Calculated properties

* Ti4PdS8 (C2/m), point defect Cl_S (site 1 of 3), sublattice concentration 1/16: GFN1-xTB (tight binding) (remark: doubtful: it relaxed to a cell whose proportions differ from the given one's by over 8%) near-Fermi-level density of states (DOS, window half-width ≈ 0.4 eV) 1.910 states/eV per atom
* NbMo2Al8 (100) (C2/m), film thickness 13.6 Å: PBEsol near-Fermi-level density of states (DOS, window half-width ≈ 0.2 eV) 0.430 states/eV per atom